Task: estimate the r2SCAN+rVV10 result for a full inhibitor layer of pinacolborane (bound by HBpin → HBpin*) on bare TiN(100) slab (1.78 nm² supercell, coverage of 2.2 molecules/nm²) (remark: its electronic state is in doubt).
Answer: work function φ 2.29 eV

Q: What does r2SCAN+rVV10 give for a full inhibitor layer of 3-hexyne (bound by hexyne → C6H9* + ½ H2) on bare TaN(100), cubic phase, distorted (1.54 nm² supercell, coverage of 3.2 molecules/nm²) (remark: its electronic state is in doubt)?
A: The work function φ is 3.27 eV.

Task: estimate the r2SCAN+rVV10 result for a full inhibitor layer of imidazole (bound by imidazole → C3H3N2* + ½ H2) on bare (0001) face of ruthenium (1.57 nm² supercell, coverage of 4.4 molecules/nm²) (remark: this form may be reached only by further steps).
Answer: work function φ 4.56 eV

Task: estimate the r2SCAN+rVV10 result for a full inhibitor layer of benzenethiol (bound by PhSH → C6H5S* + ½ H2) on bare Mo(110) (1.54 nm² cell, 2.0 molecules per nm²).
Answer: work function φ 3.71 eV